We ran r²SCAN with semicore states on an O atom (bonded to 1 In and 2 Ga at 1.83 to 2.21 Å) in amorphous InGaZnO4 (cooled at 3 K/ps) (defect-free, quenched sample 7) (remark: such values missed their lab check; a learned potential made the glass) and found that its quadrupole coupling C_Q of ¹⁷O is 5.31 MHz.
When an O atom (neighbours In at 2.13 Å (which has 5 O), In at 2.17 Å (6 O), In at 2.19 Å (5 O), In at 2.19 Å (6 O); 2.37 Å from the defect) at an O vacancy holding one H (charge +1; as H on metal; the missing O was bonded to 4 In; nearest metals In at 2.0 Å, In at 2.3 Å, In at 2.6 Å, In at 2.6 Å and In at 3.5 Å) in non-crystalline In–Ga–Zn oxide with [In]:[Ga]:[Zn] = 4:1:1 is calculated with HSE06 on r²SCAN geometries (remark: such values missed their lab check; a learned potential made the glass), the quadrupole coupling C_Q of ¹⁷O is 1.83 MHz and the field-gradient asymmetry η is 0.47.
When an O atom (bonded to 1 Ga and 3 Zn at 1.90 to 2.08 Å) in amorphous In-Ga-Zn oxide (In:Ga:Zn = 2:1:2) (defect-free, quenched sample 1) is calculated with LAK on r²SCAN geometries (remark: such values missed their lab check; a learned potential made the glass), the quadrupole coupling C_Q of ¹⁷O is -2.37 MHz.
We ran DFT-r2SCAN on an O atom (bonded to 1 In, 1 Ga and 1 Zn at 1.84 to 2.07 Å) in non-crystalline In–Ga–Zn oxide with [In]:[Ga]:[Zn] = 1:3:2 (undefected host, quenched structure no. 4) (remark: such values missed their lab check; a learned potential made the glass) and found that its quadrupole coupling C_Q of ¹⁷O is 5.00 MHz and its field-gradient asymmetry η is 0.34.